Simulation summary

the gas-phase ion-pair formation e⁻ + MgCp2(OH2) → MgCp(OH2)⁺ + Cp⁻ + e⁻ was studied in PBE0-D3(BJ)//ωB97X-D3(BJ) (remark: not checked against measurements), where its thermodynamic threshold (T = 0 K) equals 6.55 eV.

the gas-phase ion-pair formation e⁻ + Co(CO)2(NO)(PMe3) → Co(CO)2(PMe3)⁺ + NO⁻ + e⁻ was studied in B2GP-PLYP-D3(BJ)//ωB97X-D3(BJ) (remark: not checked against measurements), where its thermodynamic threshold (T = 0 K) equals 7.81 eV.

the gas-phase dissociative electron attachment e⁻ + CuCl(NMe3) → Cu(NMe3)⁻ (as loosely held pieces) + Cl was studied in CCSD(T)//ωB97X-D3(BJ) (remark: not checked against measurements), where its thermodynamic threshold (T = 0 K) equals 4.51 eV.

the gas-phase dissociative ionization e⁻ + Se(NH2)(NEt2) → Se(NH2)⁺ + NEt2 + 2 e⁻ was studied in PBE0-D3(BJ)//ωB97X-D3(BJ) (remark: not checked against measurements), where its thermodynamic threshold (T = 0 K) equals 10.42 eV.

Within ωB97M-V//ωB97X-D3(BJ), the gas-phase dissociative ionization e⁻ + SbCl2(NEt2) → SbCl(NEt2) + Cl⁺ + 2 e⁻ (remark: not checked against measurements) is found to have a thermodynamic threshold (T = 0 K) of 16.46 eV.

the gas-phase dissociative electron attachment e⁻ + ScPhCl2 → ScCl2 + Ph⁻ was studied in CCSD(T)//ωB97X-D3(BJ) (remark: not checked against measurements), where its thermodynamic threshold (T = 0 K) equals 2.78 eV.

Within CCSD(T)//ωB97X-D3(BJ), the gas-phase dissociative electron attachment e⁻ + Mo(CO)(PH₃) → Mo(PH₃)⁻ (as loosely held pieces) + CO (remark: not checked against measurements; some of this molecule's thresholds have a large triples correction; a ground state's spin is unsure; the neutral has a lower form) is found to have a thermodynamic threshold (T = 0 K) of 0.66 eV.

Within ωB97M-V//ωB97X-D3(BJ), the gas-phase dissociative electron attachment e⁻ + Mo(CO)5(NMe3) → Mo(CO)4(NMe3)⁻ + CO (remark: not checked against measurements) is found to have a thermodynamic threshold (T = 0 K) of 0.44 eV.

the Cr(CO)₃(PH₃)⁻ + CO channel of dissociative attachment to Cr(CO)₄(PH₃) in the gas phase was studied in B2GP-PLYP-D3(BJ)//ωB97X-D3(BJ) (remark: not checked against measurements; the double hybrid and the other functionals disagree; spin-contaminated), where its thermodynamic threshold (T = 0 K) equals 1.23 eV.

the gas-phase dissociative ionization e⁻ + Ni(OH)(dmap) → Ni(dmap)⁺ + OH + 2 e⁻ (dmap: 1-dimethylamino-2-propoxo) was studied in PBE0-D3(BJ)//ωB97X-D3(BJ) (remark: not checked against measurements), where its thermodynamic threshold (T = 0 K) equals 10.41 eV.

Within CCSD(T)//ωB97X-D3(BJ), the gas-phase ion-pair formation e⁻ + ScPhCl2 → ScPhCl⁺ + Cl⁻ + e⁻ (remark: not checked against measurements) is found to have a thermodynamic threshold (T = 0 K) of 7.96 eV.

the gas-phase dissociative ionization e⁻ + Fe(CO)3(PF3) → Fe(CO)3 + PF3⁺ + 2 e⁻ was studied in PBE0-D3(BJ)//ωB97X-D3(BJ) (remark: not checked against measurements; a ground state's spin is unsure), where its thermodynamic threshold (T = 0 K) equals 12.56 eV.

the gas-phase dissociative electron attachment e⁻ + Fe(iPr-amd)2 → Fe(iPr-amd) + iPr-amd⁻ (iPr-amd: N,N'-diisopropylacetamidinato) was studied in B2GP-PLYP-D3(BJ)//ωB97X-D3(BJ) (remark: not checked against measurements; a ground state's spin is unsure), where its thermodynamic threshold (T = 0 K) equals 2.45 eV.

Within B2GP-PLYP-D3(BJ)//ωB97X-D3(BJ), the gas-phase dissociative ionization e⁻ + Pt(OH)(Me-amd) → Pt(Me-amd) + OH⁺ + 2 e⁻ (Me-amd: N,N'-dimethylacetamidinato) (remark: not checked against measurements) is found to have a thermodynamic threshold (T = 0 K) of 17.20 eV.

the ionizing electron–Fe(CO)₂(NO) collision producing Fe(CO)₂ + NO⁺ + 2e in the gas phase was studied in CCSD(T)//ωB97X-D3(BJ) (remark: not checked against measurements; some of this molecule's thresholds have a large triples correction; spin-contaminated), where its thermodynamic threshold (T = 0 K) equals 11.24 eV.

Within CCSD(T)//ωB97X-D3(BJ), the gas-phase dissociative electron attachment e⁻ + SiMe3(OAc) → SiMe3 + OAc⁻ (remark: not checked against measurements) is found to have a thermodynamic threshold (T = 0 K) of 2.11 eV.

Within CCSD(T)//ωB97X-D3(BJ), the gas-phase ion-pair formation e⁻ + Si(OMe)2(OiPr) → Si(OMe)2⁺ + OiPr⁻ + e⁻ (remark: not checked against measurements) is found to have a thermodynamic threshold (T = 0 K) of 9.70 eV.

the gas-phase dissociative ionization e⁻ + AsMe2(NEt2) → AsMe2⁺ + NEt2 + 2 e⁻ was studied in B2GP-PLYP-D3(BJ)//ωB97X-D3(BJ) (remark: not checked against measurements), where its thermodynamic threshold (T = 0 K) equals 10.22 eV.

Within PBE0-D3(BJ)//ωB97X-D3(BJ), the gas-phase dissociative electron attachment e⁻ + Si(OMe)3(dmp) → Si(OMe)3⁻ + dmp (dmp: 3-dimethylaminopropyl) (remark: not checked against measurements) is found to have a thermodynamic threshold (T = 0 K) of 2.54 eV.

the gas-phase dissociative ionization e⁻ + ScH(iPr)2 → ScH(iPr) + iPr⁺ + 2 e⁻ was studied in PBE0-D3(BJ)//ωB97X-D3(BJ) (remark: not checked against measurements), where its thermodynamic threshold (T = 0 K) equals 9.96 eV.

Within ωB97M-V//ωB97X-D3(BJ), the gas-phase dissociative ionization e⁻ + Mo(CO)5(SMe2) → Mo(CO)4(SMe2)⁺ + CO + 2 e⁻ (remark: not checked against measurements; far from the other functionals) is found to have a thermodynamic threshold (T = 0 K) of 8.46 eV.

the gas-phase dissociative electron attachment e⁻ + TaCl4(OMe) → TaCl4 + OCH3⁻ was studied in CCSD(T)//ωB97X-D3(BJ) (remark: not checked against measurements), where its thermodynamic threshold (T = 0 K) equals 2.63 eV.

the gas-phase dissociative electron attachment e⁻ + Ti(GeH3)(NMe2)3 → Ti(GeH3)(NMe2)2 + NMe2⁻ was studied in PBE0-D3(BJ)//ωB97X-D3(BJ) (remark: not checked against measurements), where its thermodynamic threshold (T = 0 K) equals 3.05 eV.

the gas-phase dissociative ionization e⁻ + Zr(OMe)3(OSiMe3) → Zr(OMe)3⁺ + OSiMe3 + 2 e⁻ was studied in B2GP-PLYP-D3(BJ)//ωB97X-D3(BJ) (remark: not checked against measurements), where its thermodynamic threshold (T = 0 K) equals 11.64 eV.

Within ωB97M-V//ωB97X-D3(BJ), the gas-phase dissociative ionization e⁻ + Sn(SMe)4 → Sn(SMe)3 + SMe⁺ (rearranged) + 2 e⁻ (remark: not checked against measurements) is found to have a thermodynamic threshold (T = 0 K) of 10.67 eV.

Within PBE0-D3(BJ)//ωB97X-D3(BJ), the gas-phase dissociative electron attachment e⁻ + SiF3(hmds) → SiF2(hmds)⁻ + F (hmds: bis(trimethylsilyl)amido) (remark: not checked against measurements) is found to have a thermodynamic threshold (T = 0 K) of 4.95 eV.

the gas-phase dissociative electron attachment e⁻ + CoBr(CO)3 → Co(CO)3 + Br⁻ was studied in CCSD(T)//ωB97X-D3(BJ) (remark: not checked against measurements; some of this molecule's thresholds have a large triples correction; a ground state's spin is unsure; spin-contaminated), where its thermodynamic threshold (T = 0 K) equals -0.29 eV.

Within CCSD(T)//ωB97X-D3(BJ), the gas-phase dissociative electron attachment e⁻ + AlMe(NiPr2) → AlMe + NiPr2⁻ (remark: not checked against measurements) is found to have a thermodynamic threshold (T = 0 K) of 1.50 eV.

Within CCSD(T)//ωB97X-D3(BJ), the gas-phase dissociative ionization e⁻ + NbEtCl4 → NbEtCl3⁺ + Cl + 2 e⁻ (remark: not checked against measurements; some of this molecule's thresholds have a large triples correction) is found to have a thermodynamic threshold (T = 0 K) of 10.44 eV.

the gas-phase dissociative ionization e⁻ + YH(NEtMe)2 → YH(NEtMe) + NEtMe⁺ (rearranged) + 2 e⁻ was studied in r2SCAN-D4//ωB97X-D3(BJ) (remark: not checked against measurements), where its thermodynamic threshold (T = 0 K) equals 8.80 eV.

Within CCSD(T)//ωB97X-D3(BJ), the gas-phase dissociative ionization e⁻ + Mg(EtCp)(OH) → Mg(OH)⁺ + EtCp + 2 e⁻ (remark: not checked against measurements) is found to have a thermodynamic threshold (T = 0 K) of 10.90 eV.

Within r2SCAN-D4//ωB97X-D3(BJ), the gas-phase ion-pair formation e⁻ + Cr(CO)5(NCMe) → Cr(CO)5⁻ + MeCN⁺ + e⁻ (NCMe: acetonitrile) (remark: not checked against measurements; the double hybrid and the other functionals disagree) is found to have a thermodynamic threshold (T = 0 K) of 10.65 eV.